Computed values

[DFT (PBEsol)] SiO2 (Ama2), at 16 GPa: hole effective mass (harmonic mean over directions) = 2.692 m_e
[DFT (r2SCAN)] La2O3 (Pnma): hole effective mass (harmonic mean over directions) = 2.466 m_e
[OFR2] Mg2ZnS2Se (I4mm): hole effective mass (harmonic mean over directions) = 0.579 m_e
[DFT (r2SCAN)] Sc2GaF9 (P-3m1), -2.4% uniaxial strain along [0001] (remark: doubtful): hole effective mass (harmonic mean over directions) = 3.167 m_e
[MGGAC] GeIBr2 (C2/m): hole effective mass (harmonic mean over directions) = 2.142 m_e
[DFT (PBEsol)] Li2MgSnS4 (I-4): hole effective mass (harmonic mean over directions) = 0.710 m_e
[DFT (r2SCAN)] ZnSe (P42/mnm): hole effective mass (harmonic mean over directions) = 0.419 m_e [experiment: ZnSe (zincblende, F-43m): hole mass = 0.6 m_e (300 K)]
[optB86b-vdW] GeTeF6 (R-3), at 15 GPa: hole effective mass (harmonic mean over directions) = 0.623 m_e
[DFT (PBEsol)] In3Al2P3Sb2 (Imm2), -1% uniaxial strain along [100]: hole effective mass (harmonic mean over directions) = 0.139 m_e, strain energy = 0.708 meV per atom, uniaxial stress (tension positive) = -0.845 GPa
[hybrid DFT (HSE06)] BaAlBO3F2 (P63/m) (remark: doubtful): hole effective mass (harmonic mean over directions) = 4.621 m_e
[DFT (PBEsol)] Cs2K4I5Br (Amm2), +5.4% shear strain between [001] and [010]: hole effective mass (harmonic mean over directions) = 1.070 m_e, strain energy = 1.142 meV per atom, shear stress = 0.151 GPa
[TASK] SrPbSCl2 (P2/m): hole effective mass (harmonic mean over directions) = 1.588 m_e
[mTASK] Pb3Hg2SSe4 (R3m): hole effective mass (harmonic mean over directions) = 0.525 m_e
[DFT (r2SCAN)] Li8SnGeO8 (Amm2), +3% shear strain between [010] and [001]: hole effective mass (harmonic mean over directions) = 1.582 m_e, median optical excitation energy = 10.26 eV, strain energy = 1.246 meV per atom, shear stress = 1.318 GPa
[DFT (LDA)] C5H11NO2 (P21/c), at 4 GPa (remark: doubtful): hole effective mass (harmonic mean over directions) = 3.139 m_e
[rVV10] C38H22 (P21/c), at 0.5 GPa (remark: doubtful: two programs disagree under rVV10): hole effective mass (harmonic mean over directions) = 2.755 m_e
[TPSS] HgIn4P4S (R3m): hole effective mass (harmonic mean over directions) = 0.141 m_e
[DFT (r2SCAN)] Y2NiZnO6 (C2/m): hole effective mass (harmonic mean over directions) = 1.107 m_e
[GFN1-xTB (tight binding)] hexagonal diamond Si, +2.25% shear strain between [11-20] and [0001]: hole effective mass (harmonic mean over directions) = 0.374 m_e, strain energy = 1.207 meV per atom, shear stress = 0.782 GPa [experiment: unstrained Si (phase not stated): hole mass = 0.16 m_e (lowest hole mass)]
[DFT (r2SCAN)] RbTiPO5 (Pna21), at 10 GPa: hole effective mass (harmonic mean over directions) = 1.732 m_e
[DFT (r2SCAN)] Ba2TiO2S2 (P21/m) (remark: doubtful): hole effective mass (harmonic mean over directions) = 2.004 m_e
[WC] Cs2GeClBr3 (Immm): hole effective mass (harmonic mean over directions) = 0.217 m_e
[HSE06+D3] C26H8Br2F14N2O4 (P-1), at 2 GPa (remark: doubtful): hole effective mass (harmonic mean over directions) = 4.533 m_e
[hybrid DFT (HSE06)] Mg2LuTaO6 (R3) (remark: doubtful): hole effective mass (harmonic mean over directions) = 2.038 m_e
[DFT (LDA)] SrCuSeF (P4/nmm): hole effective mass (harmonic mean over directions) = 0.571 m_e
[LMBJ] PbPtO3 (Cmcm): hole effective mass (harmonic mean over directions) = 0.936 m_e
[DFT (r2SCAN)] CsGaTe2 (Ama2), +2.25% shear strain between [100] and [001]: hole effective mass (harmonic mean over directions) = 0.921 m_e, strain energy = 0.004 meV per atom, shear stress = 0.007 GPa
[optB88-vdW] NaSbO3 (Cmcm) (remark: doubtful): hole effective mass (harmonic mean over directions) = 1.604 m_e
[DFT (LDA)] C6H9N3S2 (P21), -1.5% biaxial strain in the (001) plane (remark: doubtful): hole effective mass (harmonic mean over directions) = 3.354 m_e
[rVV10] C8H6N2O2S4 (P-1), at 1.5 GPa: hole effective mass (harmonic mean over directions) = 0.582 m_e
[PBEsol+U] Cs3TcO4 (I-42m) (remark: doubtful): hole effective mass (harmonic mean over directions) = 4.828 m_e
[DFT (r2SCAN)] LuCuMgAs2 (P3m1): hole effective mass (harmonic mean over directions) = 0.223 m_e